According to rev-vdW-DF2, Mo3WSe4Te4 (space group No. 6) ((001) plane strained biaxially by +0.75%) has a longest distance from W to its first shell of neighbours of 2.734 Å and a strain normal to the (001) plane of -0.385 %.
At the DFT-PBEsol level, ordered Na0.75Li0.25S (space group No. 187) (uniaxial strain ε = -2% along [0001]) shows a volume of 20.2 Å³/atom.
According to DFT-PBE, Ti2PbSrO6 (space group No. 44) (uniaxial strain ε = +1.5% along [001]) (remark: doubtful) has a hole mass (harmonic mean over directions) of 1.222 m_e.
According to DFT-PBEsol, PdPtMnFe9 (space group No. 6) has a computed band gap of 0.00 eV.
At the r2SCAN+rVV10 level, MnTiPb2O6 (space group No. 123) shows a density of states within about 0.2 eV of the Fermi level of 0.092 states/eV per atom, a spin polarisation near the Fermi level of 70.25 % and a largest spin moment on one atom of 2.768 μB.
At the DFT-PBEsol level, chalcopyrite CuGaSe2 (space group I-42d) (+1% uniaxial strain along [110]) shows a mean transverse strain of -0.302 %.
According to PBE+D3, MgS (space group No. 186) ((0001) plane strained biaxially by -2.4%) has an energy relative to the unstrained cell of 8.599 meV/atom and a mean in-plane stress, positive in tension of -2.537 GPa.
According to DFT-PBE, ordered Zr0.25Ti0.75O2 (space group No. 115) (16 GPa) has a lattice constant a of 3.806 Å, a lattice constant c of 9.467 Å, a density of 4.394 g/cm³, a mean distance to the nearest neighbour of 1.935 Å, a shortest distance from Ti to its first shell of neighbours of 1.924 Å and a longest distance from Ti to its first shell of neighbours of 1.953 Å.